crystal; case; theory; remark; result
amorphous HfO₂ film surface with an areal OH density of 6.7/nm²; "reaction HfCl4 → HfCl3* + Cl* at a full inhibitor layer of 1,2,4-triazole (bound by triazole + OH* → C2H2N3* + H2O; 4.2 per nm²), less one molecule per cell,, supercell area 1.19 nm², p_gas = 10 Pa"; transition-state theory on r2SCAN+rVV10; "not checked against measurements; an unconfirmed saddle; one patch of a glass that a learned potential made; the product can fall back, so it assumes a further step that takes 1 s; with estimated vibrations"; "log10 of the net rate per site in s⁻¹ at 150 °C, for this reaction in the absence of competing ones -0.6; log10 of the net rate per site in s⁻¹ at 250 °C, for this reaction in the absence of competing ones 0.0; log10 of the net rate per site in s⁻¹ at 350 °C, for this reaction in the absence of competing ones -1.9"
amorphous WO3 with 4.1 OH per nm² (a model of tungsten's native oxide); "reaction C5H13O3Si* + H2O → C5H14O3Si + OH* at a full inhibitor layer of trimethoxy(propyl)silane (bound by Si(nPr)(OMe)3 + H* → SiC5H13O2* + CH4O; 2.0 per nm²), 1.46 nm² cell, gas at 10 Pa"; transition-state theory on rev-vdW-DF2//r2SCAN+rVV10; "r2SCAN+rVV10 missed its lab check on layers' densities and losses; a higher saddle may lie on the way; one patch of a glass that a learned potential made; with estimated vibrations"; "log10 of the net rate per site in s⁻¹ at 150 °C, for this reaction in the absence of competing ones -12.8; log10 of the net rate per site in s⁻¹ at 250 °C, for this reaction in the absence of competing ones -10.3; log10 of the net rate per site in s⁻¹ at 350 °C, for this reaction in the absence of competing ones -8.6; log10 of the net rate per site in s⁻¹ at 450 °C, for this reaction in the absence of competing ones -7.3"
bare TiN(100) surface; "reaction [CH3O]* + Mo(CO)6 → [CH3O]Mo(CO)5* + CO at a full inhibitor layer of trimethoxy(phenyl)silane (bound by SiPh(OMe)3 → SiC8H11O2* + CH3O*; 1.1 per nm²), supercell area 1.78 nm², p_gas = 10 Pa"; transition-state theory on r2SCAN+rVV10; "not checked against measurements; an unconfirmed saddle; the separated products may be too high; with estimated vibrations"; "log10 of the net rate per site in s⁻¹ at 150 °C, for this reaction in the absence of competing ones -7.7; log10 of the net rate per site in s⁻¹ at 250 °C, for this reaction in the absence of competing ones -6.6; log10 of the net rate per site in s⁻¹ at 350 °C, for this reaction in the absence of competing ones -5.8"
(0001) face of ruthenium with atomic oxygen adsorbed in one of every four hcp hollows (2×2 periodicity); "reaction Ru(tmm)(CO)3 → Ru(tmm)(CO)2* + CO* (Ru(tmm)(CO)3 = tricarbonyl(trimethylenemethane)ruthenium) at a full inhibitor layer of (dimethylamino)trimethylsilane (bound by SiMe3(NMe2) → SiC3H9* + C2H6N*; 1.1 per nm²), supercell area 1.76 nm², p_gas = 10 Pa"; transition-state theory on r2SCAN+rVV10; "not checked against measurements; a higher saddle may lie on the way; from a constrained structure, not a true saddle; the inhibitors move aside, over an unknown barrier; the product can fall back, so it assumes a further step that takes 1 s; with estimated vibrations"; "log10 of the net rate per site in s⁻¹ at 150 °C, for this reaction in the absence of competing ones 0.7; log10 of the net rate per site in s⁻¹ at 250 °C, for this reaction in the absence of competing ones 0.7; log10 of the net rate per site in s⁻¹ at 350 °C, for this reaction in the absence of competing ones 0.7"
bare tungsten(110); "reaction C8H18O3P* + H2 → OctPO3H2 + H* at a full inhibitor layer of octylphosphonic acid (bound by OctPO3H2 → PC8H18O3* + ½ H2; 5.4 per nm²), supercell area 1.48 nm², p_gas = 10 Pa"; transition-state theory on optB88-vdW//r2SCAN+rVV10; "r2SCAN+rVV10 missed its lab check on layers' densities and losses; the loss may only thin the layer"; "log10 of the net rate per site in s⁻¹ at 150 °C, for this reaction in the absence of competing ones -24.8; log10 of the net rate per site in s⁻¹ at 250 °C, for this reaction in the absence of competing ones -17.5; log10 of the net rate per site in s⁻¹ at 350 °C, for this reaction in the absence of competing ones -12.5; log10 of the net rate per site in s⁻¹ at 450 °C, for this reaction in the absence of competing ones -9.0"
Cu₂O(100) with bridging OH at an areal density of 5.6/nm², standing in for copper's native oxide; "reaction HfCl4 → HfCl4* (between the inhibitors) at a full inhibitor layer of 3-hexyne (bound by hexyne + H* → C6H11*; 2.8 per nm²), supercell area 1.43 nm², p_gas = 10 Pa"; transition-state theory on r2SCAN+rVV10; "not checked against measurements; a lower path may exist; from a constrained structure, not a true saddle; the top may be a constrained point on the way into the layer; with estimated vibrations"; "log10 of the net rate per site in s⁻¹ at 150 °C, for this reaction in the absence of competing ones -4.7; log10 of the net rate per site in s⁻¹ at 250 °C, for this reaction in the absence of competing ones -1.3; log10 of the net rate per site in s⁻¹ at 350 °C, for this reaction in the absence of competing ones -0.6"
wurtzite CoO(0001) with 5.7 bridging OH per nm² (a model of cobalt's native oxide); "reaction O-H* + Ru(EtCp)2 → O-Ru(EtCp)* + EtCpH (Ru(EtCp)2 = bis(ethylcyclopentadienyl)ruthenium) at a full inhibitor layer of (dimethylamino)trimethylsilane (bound by SiMe3(NMe2) + H* → SiC3H9* + C2H7N; 2.8 per nm²), 1.40 nm² cell, gas at 10 Pa"; transition-state theory on optB88-vdW//r2SCAN+rVV10; "not checked against measurements; from a constrained structure, not a true saddle; the final products' energy is unknown; this method nearly closes the oxide's gap; with estimated vibrations"; "log10 of the net rate per site in s⁻¹ at 150 °C, for this reaction in the absence of competing ones -56.9; log10 of the net rate per site in s⁻¹ at 250 °C, for this reaction in the absence of competing ones -46.2; log10 of the net rate per site in s⁻¹ at 350 °C, for this reaction in the absence of competing ones -39.0"
bare copper(111); "reaction SiH2(NEt2)2 → C8H21N2Si* + H* (by C-H scission; SiH2(NEt2)2 = bis(diethylamino)silane) at a full inhibitor layer of aniline (bound by aniline → C6H6N* + ½ H2; 5.4 per nm²), supercell area 1.48 nm², p_gas = 10 Pa"; transition-state theory on r2SCAN+rVV10; "not checked against measurements; a surface atom is drawn up, over an unknown barrier; from a constrained structure, not a true saddle; the final products' energy is unknown; with estimated vibrations"; "log10 of the net rate per site in s⁻¹ at 150 °C, for this reaction in the absence of competing ones -29.4; log10 of the net rate per site in s⁻¹ at 250 °C, for this reaction in the absence of competing ones -24.3; log10 of the net rate per site in s⁻¹ at 350 °C, for this reaction in the absence of competing ones -20.8"